[rev-vdW-DF2//r2SCAN+rVV10] otherwise hydrogen-terminated Si(001) 2x1 surface, reaction AsH2* + H* → AsH* + H2(g) (elimination from an adsorbed fragment; the group's H leaves with the other site's H) at the two atoms of one dimer (Ge-AsH2 and Ge-H), in-plane supercell area 2.36 nm² (remark: not checked against measurements; the path's product lies well above the lowest): reaction energy ΔE before by-product desorption, products adsorbed = 1.61 eV